Calculated properties

A neutral K vacancy in KMgCl3 (P4/mbm) (40-atom cell, from the pure elements) was studied in GGA-PBEsol, where its formation energy equals 5.26 eV.

Within WC, a neutral La-site vacancy in rhombohedral MgLaAu4Zn2 (R-3m) (32-atom cell, μ_i = μ_i(pure element)) (remark: doubtful: it includes the strain energy of another functional's geometry) is found to have a formation energy of 5.30 eV.

Within r²SCAN-L, a neutral Sr-site vacancy (16-fold site) in rhombohedral SrPt3 (R-3m) (Pt-rich environment, 36 atoms per supercell) (remark: doubtful: it includes the strain energy of another functional's geometry) is found to have a formation energy of -0.02 eV.

A neutral W-on-Ta antisite defect in cubic TaNbW2 (Fm-3m) (32-atom cell, μ_i = μ_i(pure element)) was studied in SevenNet-0 (machine-learned potential), where its formation energy equals -0.10 eV.

Within GGA-PBEsol, the neutral H interstitial in tetragonal Ag2PO4 (I4/mmm) (28-atom cell, μ_i = μ_i(pure element)) is found to have a formation energy of -1.56 eV.

A neutral Al-on-Cu antisite (next to 4 Al, 6 Cu and 2 Ni) in NiCu5Al2 (P4/mmm) (32-atom cell, from the pure elements) was studied in GGA-PBEsol, where its formation energy equals -0.48 eV.

Within DFT-LDA, a neutral Zr-site vacancy in cubic Zr6AgIn (Pm-3) (32-atom cell, μ_i = μ_i(pure element)) (remark: doubtful: it includes the strain energy of another functional's geometry) is found to have a formation energy of 3.00 eV.

A neutral W-site vacancy (site 1 of 4) in monoclinic Ta2W4Mo (Cm) (28-atom cell, μ_i = μ_i(pure element)) was studied in MACE-MPA-0 (machine-learned potential), where its formation energy equals 3.85 eV.